Calculated properties

HSE06 on r²SCAN+rVV10 geometries predicts that an isolated slab with 6 metal-atom layers built from bulk ferroelectric Pca21 Hf0.5Zr0.5O2 in the (100) orientation (P ∥ c, alternating Hf/Zr planes, ε_biaxial = -1.5%, clean) (remark: not checked against measurements; the k-mesh can miss a band edge) has an ionization energy I at the face with positive polarization charge of 8.27 eV, an ionization energy of the negative polar surface of 8.46 eV, a depth of the conduction band minimum below the vacuum level of the positive polar face of 3.16 eV, an electron affinity of the negative polar surface of 3.36 eV and a calculated E_gap (counting any surface states) of 5.11 eV.
r²SCAN+rVV10 gives a freestanding HfO2 membrane with (011) faces and 8 cation layers, derived from the monoclinic P21/c polymorph (HF uptake: 3 per 37 Å² per face) (remark: the same calculation in HSE06 missed its lab check; sensitive to the arrangement of H; the k-mesh can miss a band edge) a depth of the bulk valence band maximum below the average of the two surface vacuum levels of 7.83 eV.
one-shot HSE06 on r²SCAN+rVV10 orbitals and geometries gives a freestanding ZrO2 membrane with (001) faces and 6 cation layers, derived from the monoclinic P21/c polymorph (2 added O (peroxo) per side per 27 Å² cell) (remark: not checked against measurements; the k-mesh can miss a band edge) an ionisation energy I (mean of top and bottom faces) of 8.50 eV, an electron affinity χ (two-surface average) of 4.01 eV and a calculated E_gap (counting any surface states) of 4.49 eV.